Calculated properties

ScZr₂N₂ (01-15) (No. 166); r2SCAN; adsorption energy of intact NH₃ (r²SCAN): -0.81 eV
hexagonal manganese antimonide (11-20); r2SCAN; adsorption energy of intact NH₃ (r²SCAN): -0.86 eV
Zr₄In₂N (001) (No. 141); r2SCAN; adsorption energy of intact NH₃ (r²SCAN): -1.23 eV
Sc₃Ge₂ (211) (No. 127); r2SCAN; adsorption energy of intact NH₃ (r²SCAN): -1.43 eV